With WC, we obtain for As substituting for Si (next to 2 Nb, 4 Pd and 3 Ti) in TiNbPd2Si2 [Pmn21] (12.5% As) (remark: doubtful: the average over energy may be far from the value at the Fermi level itself, and can even change the other way) a density of states within about 0.4 eV of the Fermi energy of 0.592 states/eV per atom.
Calculations on a substitutional bromine impurity at the tellurium site in Zr₆VTe₂ [P-62m, No. 189] (with 16.7% bromine) with LDA yield a density of states within about 0.4 eV of the Fermi energy of 0.876 states/eV per atom.
With HISS, we obtain for Ba₃RuN₃ [P6₃/m, No. 176] a density of states within about 0.4 eV of the Fermi energy of 0.622 states/eV per atom.
Calculations on a substitutional yttrium impurity at the zirconium site in ZrTa₂SiC₄ [P3m1, No. 156] (1 of 4 replaced) with optB88-vdW yield a density of states within about 0.4 eV of the Fermi energy of 0.423 states/eV per atom.
Calculations on a neutral nitrogen-site vacancy in Ca₄Pd₂N [I4/mmm, No. 139] (35 atoms per supercell) with EV93 yield a density of states within about 0.4 eV of the Fermi energy of 0.471 states/eV per atom.
Calculations on a neutral carbon-site vacancy in Sc₃C₂ [P-3m1, No. 164] (35 atoms per supercell) with LDA yield a density of states within about 0.4 eV of the Fermi energy of 0.535 states/eV per atom.
Calculations on Hf₂VPd₉ [P4/mmm, No. 123] with HSE yield a density of states within about 0.4 eV of the Fermi energy of 0.159 states/eV per atom, a spin polarization near the Fermi level of 18.15 % and a largest atomic spin magnetic moment of 1.985 μ_B.
With GGA-PBEsol, we obtain for ZrSn₃S₅BrTe₂ [Cm, No. 8] (distant dopant pair) a density of states within about 0.4 eV of the Fermi energy of 0.281 states/eV per atom and an E(pair) − E(isolated defects) of 0.049 eV.
Calculations on TiAl [P3m1, No. 156] with rev-vdW-DF2 yield a density of states within about 0.4 eV of the Fermi energy of 0.890 states/eV per atom.
Calculations on a substitutional indium impurity at the silicon site (next to 4 Ge, 5 Si, 3 Ta and 2 Ti) in ordered TiTaGe₁.₅Si₂.₅ [C2, No. 5] (1 of 10 replaced) with MS1 yield a density of states within about 0.4 eV of the Fermi energy of 0.288 states/eV per atom.
Calculations on a substitutional cadmium impurity at the zinc site in Sc₄Zn [I4/mmm, No. 139] (1 of 5 replaced) with GGA-PBEsol yield a density of states within about 0.4 eV of the Fermi energy of 1.457 states/eV per atom.
With HSE, we obtain for In₅NP₂Sb₂ [Cm, No. 8] a density of states within about 0.4 eV of the Fermi energy of 0.078 states/eV per atom.
Calculations on a neutral nitrogen-site vacancy (site 4 of 5) in InGa₅N₅As [Cm, No. 8] (36 atoms per supercell) with HSE yield a density of states within about 0.4 eV of the Fermi energy of 0.100 states/eV per atom.
With r2SCAN+D3(BJ), we obtain for NbW2MoS8 [Pm] a density of states within about 0.4 eV of the Fermi energy of 0.265 states/eV per atom.
With vdW-DF3-opt1, we obtain for SrMgIrO6 [P312] a density of states within about 0.4 eV of the Fermi energy of 0.542 states/eV per atom.
Calculations on a neutral Y vacancy (next to 2 Se and 4 Si) in Y2SiSe [P4/mmm] (32-atom cell) with HSE yield a density of states within about 0.4 eV of the Fermi energy of 0.260 states/eV per atom.